{"formula": "near-interface Ge dangling-bond defect backed by one Ge and two Si at SiO2 on relaxed Si0.75Ge0.25(001)", "case": "0.9 Å into the Si0.75Ge0.25 from interface 1, total charge +1, reaction: Ge-H → bare Ge + H in a nearby bond", "xc": "HSE06 + transition-state theory with a kT/h prefactor", "remark": "one path at one site in one model; the products have a lower arrangement; this method missed its lab check", "log10 kr (s⁻¹, ZPE-corrected, T = 125 °C)": 9.7, "log10 kr (s⁻¹, ZPE-corrected, T = 400 °C)": 11.2}